Simulation summary

alpha-Si3N4, H replacing N, at the 2a Wyckoff position with 3 Si nearest neighbours, average distance 1.73 Å by DFT (r2SCAN) → distance from the H atom to its nearest neighbour, Si (charge +2) 1.92 Å, displacement of the H atom from the lattice site (charge +2) 0.03 Å, distance from the H atom to its nearest neighbour, Si (charge 0) 1.41 Å, displacement of the H atom from the lattice site (charge 0) 0.67 Å, distance from the H atom to its nearest neighbour, Si (charge -1) 1.45 Å, displacement of the H atom from the lattice site (charge -1) 0.85 Å
β-MoSi2, H at an interstitial site by hybrid DFT (HSE06) → distance from the H atom to its nearest neighbour, Si (charge +1) 1.81 Å